Calculations on a Zn atom (bonded to 4 O; 2.62 Å from the defect) at interstitial H (charge -1; as H on metal; nearest metals In at 1.8 Å, Ga at 2.4 Å, Zn at 2.6 Å, Zn at 2.7 Å and Ga at 3.3 Å) in amorphous mixed oxide of indium, gallium and zinc in the atomic proportions 1:1:4 with r2SCAN (remark: not checked against measurements; a learned potential made the glass; usually not the lowest form at this charge; without the cell's charged background, about 0.2 eV higher per unit of positive charge; with the core hole its sign may differ) yield an initial-state Zn 1s binding-energy shift (relative to its element's mean in the defect-free film) of -0.34 eV and an initial-state Zn 1s binding-energy shift (relative to the same atom without the defect) of -0.19 eV.
Calculations on Zn migration by the interstitial mechanism in diamond cubic Si (Fd-3m) (path: the lowest for long-range travel, charge 0) with r2SCAN (remark: this method missed its lab check) yield a migration volume (positive if pressure raises the barrier) of 2.0 Å³, a slope of the migration barrier with tensile biaxial strain in the (001) plane of -15 meV/%, a slope of the migration barrier with tensile strain under uniaxial stress along [110] (minimum over orientations) of -62 meV/% and a slope of the migration barrier with tensile strain under uniaxial stress along [110] (maximum over orientations) of 48 meV/%.
Calculations on P42/nmc Hf0.5Zr0.5O2 containing 6.25 cation% Y, 3.12 cation% Ti and compensating vacancies on 1.56% of O sites (fully relaxed, single Zr15Hf14Y2TiO63 SQS) with HSE06 on r2SCAN+rVV10 geometries (remark: not checked against measurements) yield a calculated band gap (counting any defect levels) of 5.31 eV.
Calculations on interstitial H near the interface of h-BN on monolayer MoS2 (3.6 Å into the h-BN from interface 2, bonded to 1 N at charge +1, bonded to 2 B at charge -1) with HSE06+D3(BJ) (remark: one site in one model; includes a wider rearrangement of the stack; not converged with the cell's size; this method missed its lab check) yield an effective correlation energy U (charge 0) of -1.45 eV.
Calculations on the Sc–Sr pair (neutral atoms, isolated) (most stable electronic state found within the spin-unrestricted approach) with scalar-relativistic MP2 (remark: less sure, as one determinant describes the pair poorly; unlike r2SCAN's) yield a net number of unpaired spins (2.8 Å apart) of 3.
Calculations on the aqueous cleavage of the Si-H bond of Si(SiH3)3-H (a cluster model of silicon) by water (helped by ethylenediamine) (3 further explicit waters, etchant at 1 mol/L, associative path) with LC-ωPBE-D3(BJ)/SMD//B3LYP-D4 (remark: this method missed its lab check) yield a Gibbs energy of the reactant complex relative to the separated reactants (25 °C) of 21.4 kJ/mol, a Gibbs energy of the first transition state relative to the separated reactants (Si-O forms, 25 °C) of 73.2 kJ/mol, a Gibbs energy of the intermediate relative to the separated reactants (adduct, 25 °C) of 64.4 kJ/mol, a Gibbs energy of the second transition state relative to the separated reactants (Si-H breaks and H transfer, 25 °C) of 88.8 kJ/mol and a Gibbs energy of the product complex relative to the separated reactants (25 °C) of -20.9 kJ/mol.
With RPBE ΔSCF on r2SCAN+rVV10 geometries, we obtain for an F atom (bonded to H, and to Mo of the surface) of intact adsorbed HF on clean Mo(110) (θ = 0.89 nm⁻²) (remark: its lab check passed, but had no case like this; at best metastable, as a reacted form is lower) a core-level F 1s binding energy (from the Fermi level, calibrated to one measured line) of 686.04 eV.
With r2SCAN-D4//ωB97X-D3(BJ), we obtain for the gas-phase dissociative electron attachment e⁻ + B(CH2SiMe3)Cl2 → BCl2⁻ + CH2SiMe3 (remark: not checked against measurements) a thermochemical threshold energy at 0 K of 3.21 eV.